Task: estimate the r2SCAN result for monoclinic Ca2YHfP4 (P2/m).
Answer: unscreened plasma frequency 2.92 eV, v_F,rms 4.71 ×10⁵ m/s, ρ·λ 29.0 ×10⁻¹⁶ Ω m², minimum plasma frequency 2.34 eV, maximum plasma frequency 3.20 eV and ρ × λ (best axis) 24.6 ×10⁻¹⁶ Ω m²

Q: What does r²SCAN+rVV10 give for monoclinic C7H9N3S (P21/c)?
A: The mean Bader atomic volume of carbon is 10.3 Å^3, the mean Bader atomic volume of hydrogen is 5.3 Å^3, the mean Bader atomic volume of nitrogen is 13.3 Å^3 and the mean Bader atomic volume of sulfur is 33.0 Å^3.

Q: What does r²SCAN+rVV10 give for C3H12NNaO8P2 (P-1)?
A: The E_f is -1.09 eV/atom.

Q: What does r2SCAN give for cubic Rh2CrGe (Fm-3m)?
A: The reflectance at a wavelength of 450 nm is 50 %, the reflectance at a wavelength of 550 nm is 49 %, the reflectance at a wavelength of 633 nm is 47 % and the reflectance at a wavelength of 650 nm is 46 %.

Q: What does r2SCAN give for tetragonal MgPd2Ga4 (P42/mnm)?
A: The reflectance at a wavelength of 450 nm is 66 %, the reflectance at a wavelength of 550 nm is 68 %, the reflectance at a wavelength of 633 nm is 67 % and the reflectance at a wavelength of 650 nm is 66 %.

Task: estimate the r2SCAN result for tetragonal Y2Ni3AuGa4 (P-4m2).
Answer: cell volume per atom 16.8 A^3/atom

Task: estimate the HSE06 result for orthorhombic Rb2O2H2SeCl4 (Cmc21).
Answer: calculated minimum direct energy gap 4.08 eV and bandgap calculated with spin–orbit coupling (SOC) 3.76 eV

Q: What does HSE06 give for CaAsP (C2)?
A: The calculated minimum direct energy gap is 1.25 eV and the bandgap calculated with spin–orbit coupling (SOC) is 0.98 eV.

Task: estimate the r²SCAN+rVV10 result for Y2S3 (C2/c).
Answer: distance to the convex hull 45 meV/atom, atomization energy per atom 5.97 eV/atom and density 3.57 g/cm³
Experimentally, Y2S3 (P21/m) has a cohesive energy of 5.91 eV per atom (heats of formation). Experimentally, Y2S3 (monoclinic, P21/m) has a density of 3.87 g/cm³ (theoretical density).

Q: What does r²SCAN+rVV10 give for monoclinic BiSn4S7 (Cm)?
A: The unscreened plasma frequency is 1.26 eV, the v_F,rms is 2.10 ×10⁵ m/s, the ρ·λ is 69.6 ×10⁻¹⁶ Ω m², the minimum plasma frequency is 0.77 eV, the maximum plasma frequency is 1.59 eV and the ρ × λ (best axis) is 51.4 ×10⁻¹⁶ Ω m².

Q: What does r2SCAN give for monoclinic Ba7PtAu3 (Cm)?
A: The cell volume per atom is 41.0 A^3/atom.

Q: What does r2SCAN give for cubic ZrCu4In (F-43m) (remark: metallic, and in good metals electrons carry most of the heat)?
A: The Pugh's ratio B/G is 3.26, the P-wave velocity V_P is 4.75 km s⁻¹, the transverse wave speed c_T is 2.22 km s⁻¹, the average elastic wave velocity v_m is 2.50 km s⁻¹, the Debye temperature T_D is 304 K and the lower limit of lattice thermal conductivity is 0.86 W m-1 K-1.

Task: estimate the r2SCAN result for Li2CeYSe4 (P2/m).
Answer: distance to the convex hull 4 meV/atom, atomization energy per atom 4.61 eV/atom and density 4.77 g/cm³

Q: What does HSE06 give for cubic Gd3SiI3 (I4132)?
A: The calculated energy gap is 0.00 eV.

Task: estimate the r²SCAN+rVV10 result for hexagonal Cs3Nb2Cl9 (P63/mmc).
Answer: compression modulus 17 GPa

Q: What does r2SCAN give for orthorhombic GdY2Rh2PdTl3 (Amm2)?
A: The worst-axis resistivity scaling figure of merit ρ_0 × λ is 24.4 ×10⁻¹⁶ Ω m² and the spin polarization of the current is 16 %.